First-principles data

| Crystal | Symmetry | measured | Theory | Result |
|---|---|---|---|---|
| intermetallic MnFe2Pd3Ni3 | R32 | - | DFT-r2SCAN | calculated density 9.446 g cm⁻³; avg. NN distance rNN 2.455 Å; unit cell dimension a 7.168 Å; c 7.847 Å; mean bond length at the Fe site for 11-fold coordination 2.601 Å; mean bond length at the Mn site for 11-fold coordination 2.639 Å |
| intermetallic Li10ZnAgCu2 | C2 | - | DFT-r2SCAN | calculated density 2.835 g cm⁻³; avg. NN distance rNN 2.638 Å; unit cell dimension a 4.912 Å; b lattice parameter 19.62 Å; c 4.911 Å; β (conventional cell) 113.8 ° |
| BaSrCa2Cu2N2 | Amm2 | - | DFT-r2SCAN | calculated density 4.251 g cm⁻³; avg. NN distance rNN 2.504 Å; unit cell dimension a 4.712 Å; b lattice parameter 3.807 Å; c 20.05 Å; mean bond length at the Sr site for 2-fold coordination 2.615 Å |
| Cs2AsP2 | C2/m | - | DFT-HSE06 | calculated density 3.499 g cm⁻³; avg. NN distance rNN 2.781 Å; unit cell dimension a 9.591 Å; b lattice parameter 10.26 Å; c 9.055 Å; β (conventional cell) 121.0 ° |
| Cd4HgS2Te3 | Cm | - | DFT-r2SCAN | calculated density 5.857 g cm⁻³; avg. NN distance rNN 2.638 Å; unit cell dimension a 23.16 Å; b lattice parameter 4.461 Å; c 6.253 Å; β (conventional cell) 105.6 ° |
| Ta3Nb3Mo2 | R-3m | - | DFT-r2SCAN | calculated density 12.15 g cm⁻³; avg. NN distance rNN 2.806 Å; unit cell dimension a 9.135 Å; c 5.748 Å; mean bond length at the Mo site for 8-fold coordination 2.823 Å; mean bond length at the Nb site for 8-fold coordination 2.823 Å |
| SbSeS | Cm | - | HSE06+D3 | calculated density 4.950 g cm⁻³; avg. NN distance rNN 2.409 Å; unit cell dimension a 15.65 Å; b lattice parameter 3.971 Å; c 12.11 Å; β (conventional cell) 123.9 ° |
| intermetallic Zr2Ag2In3Sn | Fmmm | - | DFT-r2SCAN | calculated density 8.586 g cm⁻³; avg. NN distance rNN 3.045 Å; unit cell dimension a 8.429 Å; b lattice parameter 8.791 Å; c 8.993 Å; mean bond length at the In site for 12-fold coordination 3.090 Å |
| KAuGa2Te4 | I-4 | - | DFT-r2SCAN | calculated density 5.554 g cm⁻³; avg. NN distance rNN 2.737 Å; unit cell dimension a 7.166 Å; c 10.32 Å; mean bond length at the Au site for 4-fold coordination 2.865 Å; mean bond length at the K site for 4-fold coordination 3.298 Å |
| Y6C3Br4Cl2 | P-1 | - | HSE06+D3 | calculated density 4.537 g cm⁻³; avg. NN distance rNN 2.647 Å; unit cell dimension a 6.447 Å; b lattice parameter 6.449 Å; c 10.01 Å; mean bond length at the Br site for 3-fold coordination 2.889 Å |
| barium strontium lanthanum oxide (BaSr2La4O9) | R3 | - | DFT-HSE06 | calculated density 5.579 g cm⁻³; avg. NN distance rNN 2.364 Å; unit cell dimension a 6.239 Å; c 26.82 Å; mean bond length at the Ba site for 3-fold coordination 2.558 Å; mean bond length at the Sr site for 3-fold coordination 2.512 Å |
| intermetallic Mg8HfZr3Pb4 | I4/mmm | - | DFT-r2SCAN | calculated density 6.980 g cm⁻³; avg. NN distance rNN 3.110 Å; unit cell dimension a 8.809 Å; c 9.046 Å; mean bond length at the Hf site for 12-fold coordination 3.138 Å; mean bond length at the Zr site for 12-fold coordination 3.144 Å |
| ZrTa5NiGe2 | Amm2 | - | DFT-r2SCAN | calculated density 13.06 g cm⁻³; avg. NN distance rNN 2.622 Å; unit cell dimension a 3.485 Å; b lattice parameter 12.30 Å; c 7.120 Å; mean bond length at the Zr site for 2-fold coordination 2.512 Å |
| V3CrAl5 | Imm2 | - | DFT-PBEsol | calculated density 4.505 g cm⁻³; avg. NN distance rNN 2.622 Å; unit cell dimension a 3.588 Å; b lattice parameter 8.320 Å; c 8.390 Å; mean bond length at the V site for 12-fold coordination 2.699 Å |
| Lu3InS6 | R-3 | - | DFT-r2SCAN | calculated density 5.777 g cm⁻³; avg. NN distance rNN 2.619 Å; unit cell dimension a 11.14 Å; c 13.35 Å; mean bond length at the S site for 4-fold coordination 2.678 Å |
| ZrTiO4 | Cm | ZrTiO4 (orthorhombic, Pbcn): density 5.15 g/cm³ (theoretical density from unit cell) | DFT-HSE06 | calculated density 4.236 g cm⁻³; avg. NN distance rNN 1.904 Å; unit cell dimension a 12.69 Å; b lattice parameter 3.857 Å; c 6.795 Å; β (conventional cell) 106.8 ° |
| Ir4Rh6NiPt3 | P1 | - | DFT-r2SCAN | calculated density 17.21 g cm⁻³; avg. NN distance rNN 2.652 Å; unit cell dimension a 4.688 Å; b lattice parameter 7.150 Å; c 7.153 Å; mean bond length at the Pt site for 12-fold coordination 2.716 Å |
| intermetallic Cd2Ir2Al3Sn | Cm | - | DFT-r2SCAN | calculated density 9.199 g cm⁻³; avg. NN distance rNN 2.611 Å; unit cell dimension a 9.754 Å; b lattice parameter 3.883 Å; c 7.718 Å; β (conventional cell) 92.44 ° |
| magnesium indium oxide (Mg3InO) | Pm-3m | - | DFT-r2SCAN | calculated density 4.127 g cm⁻³; avg. NN distance rNN 2.352 Å; unit cell dimension a 4.344 Å; mean bond length at the Mg site for 2-fold coordination 2.172 Å |
| tantalum titanium chromium phosphide (TaTi2Cr3P3) | Amm2 | - | DFT-r2SCAN | calculated density 7.582 g cm⁻³; avg. NN distance rNN 2.394 Å; unit cell dimension a 3.243 Å; b lattice parameter 11.05 Å; c 6.422 Å; mean bond length at the Ta site for 11-fold coordination 2.677 Å |
| yttrium niobium oxide (YNbO4) | I4_1/amd | YNbO4 (β-fergusonite, C2/c): density 5.57 g/cm³ (calculated from cell) | DFT-HSE06 | calculated density 4.694 g cm⁻³; avg. NN distance rNN 1.907 Å; unit cell dimension a 7.233 Å; c 6.649 Å; mean bond length at the Nb site for 4-fold coordination 1.832 Å |
| strontium lead tin selenide (Sr2PbSn3Se9) | C2 | - | DFT-PBEsol | calculated density 5.243 g cm⁻³; avg. NN distance rNN 2.798 Å; unit cell dimension a 12.35 Å; b lattice parameter 10.08 Å; c 7.792 Å; β (conventional cell) 108.8 ° |
| Ag2GeTe3 | Cmc21 | - | DFT-HSE06 | calculated density 5.893 g cm⁻³; avg. NN distance rNN 2.645 Å; unit cell dimension a 13.38 Å; b lattice parameter 7.760 Å; c 7.288 Å; mean bond length at the Ge site for 4-fold coordination 2.617 Å |
| HfZrPt2GaBi | I-4 | - | DFT-HSE06 | calculated density 12.33 g cm⁻³; avg. NN distance rNN 2.676 Å; unit cell dimension a 6.330 Å; c 12.62 Å; mean bond length at the Zr site for 10-fold coordination 2.995 Å; mean bond length at the Hf site for 10-fold coordination 2.990 Å |
| vanadium molybdenum nitride (V3MoN4) | P-6m2 | - | DFT-r2SCAN | calculated density 7.083 g cm⁻³; avg. NN distance rNN 2.082 Å; unit cell dimension a 5.546 Å; c 2.683 Å; mean bond length at the Mo site for 6-fold coordination 2.122 Å; mean bond length at the V site for 6-fold coordination 2.078 Å |
| SrLaAgTe3 | P21/m | - | DFT-r2SCAN | calculated density 5.839 g cm⁻³; avg. NN distance rNN 3.073 Å; unit cell dimension a 9.404 Å; b lattice parameter 4.426 Å; c 9.998 Å; β (conventional cell) 101.4 ° |
| intermetallic InCu5Ga2 | I4/mmm | - | DFT-r2SCAN | calculated density 8.763 g cm⁻³; avg. NN distance rNN 2.602 Å; unit cell dimension a 6.099 Å; c 5.828 Å; mean bond length at the In site for 12-fold coordination 2.729 Å; mean bond length at the Cu site for 12-fold coordination 2.729 Å |
| Sr2Pb4O4BrCl3 | P1 | - | r2SCAN+rVV10 | calculated density 6.133 g cm⁻³; avg. NN distance rNN 2.477 Å; unit cell dimension a 6.946 Å; b lattice parameter 7.014 Å; c 7.809 Å; mean bond length at the Cl site for 2-fold coordination 2.874 Å |
| magnesium mercury oxide (Mg2HgO3) | C2/m | - | r2SCAN+D3(BJ) | calculated density 7.410 g cm⁻³; avg. NN distance rNN 2.145 Å; unit cell dimension a 16.34 Å; b lattice parameter 3.099 Å; c 5.589 Å; β (conventional cell) 109.7 ° |
| Zr4Nb4Bi3Sb | Amm2 | - | DFT-r2SCAN | calculated density 9.283 g cm⁻³; avg. NN distance rNN 2.968 Å; unit cell dimension a 5.946 Å; b lattice parameter 5.954 Å; c 15.01 Å; mean bond length at the Sb site for 9-fold coordination 2.970 Å |
| intermetallic Mg5Zr2Ta2 | Immm | - | DFT-r2SCAN | calculated density 5.757 g cm⁻³; avg. NN distance rNN 2.927 Å; unit cell dimension a 3.689 Å; b lattice parameter 10.15 Å; c 10.26 Å; mean bond length at the Zr site for 12-fold coordination 3.117 Å |
| tantalum niobium gallium nitride (Ta3Nb3Ga2N2) | Cm | - | DFT-r2SCAN | calculated density 11.41 g cm⁻³; avg. NN distance rNN 2.264 Å; unit cell dimension a 10.58 Å; b lattice parameter 3.295 Å; c 8.257 Å; β (conventional cell) 90.06 ° |